Computed values

Crystal	Space group	Method	Remark	Result
MnCa2I6	R-3	r²SCAN+rVV10	-	largest atomic moment 4.58 μB; magnetisation 0.00 T; lead of parallel spins over the best other order -1 meV per magnetic atom
W2Cr2Sr3O12	Pn-3m	r²SCAN+U	-	largest atomic moment 2.34 μB; magnetisation 0.00 T; lead of parallel spins over the best other order -35 meV per magnetic atom
K3Ni3MnO8	C2/m	r²SCAN+U	the magnetic order is undecided	largest atomic moment 2.65 μB; magnetisation 0.26 T; lead of parallel spins over the best other order -17 meV per magnetic atom
LaGdI6	R-3	r²SCAN+rVV10	-	largest atomic moment 7.01 μB; magnetisation 0.21 T; lead of parallel spins over the best other order 0.0 meV per magnetic atom
Fe5Li2S8	P2	r²SCAN	-	largest atomic moment 3.42 μB; magnetisation 0.15 T
Ni3SrO6	Cmcm	r²SCAN	-	largest atomic moment 1.60 μB; magnetisation 0.00 T; lead of parallel spins over the best other order -7 meV per magnetic atom
double perovskite ReMgSr2O6	-	r²SCAN	-	largest atomic moment 0.46 μB; magnetisation 0.10 T; size of the spin polarisation at Fermi level 100 %
FeNiSmCaO6	Pc	r²SCAN+U	4f moments left out	largest atomic moment 3.18 μB; magnetisation 0.54 T
FeNaPO4	Cmcm	r²SCAN+U	-	largest atomic moment 3.42 μB; magnetisation 0.00 T; lead of parallel spins over the best other order -4 meV per magnetic atom
ArNiF4	P2_1/c	r²SCAN+rVV10	-	largest atomic moment 0.60 μB; magnetisation 0.12 T; size of the spin polarisation at Fermi level 25 %; lead of parallel spins over the best other order 0.0 meV per magnetic atom
Mn3O10P2	P-1	r²SCAN+U	the magnetic order is undecided	largest atomic moment 3.34 μB; magnetisation 0.00 T; lead of parallel spins over the best other order -19.7 meV per magnetic atom
FeMo2O4	I41/amd	r²SCAN+U	-	largest atomic moment 3.37 μB; magnetisation 0.00 T; lead of parallel spins over the best other order -167.5 meV per magnetic atom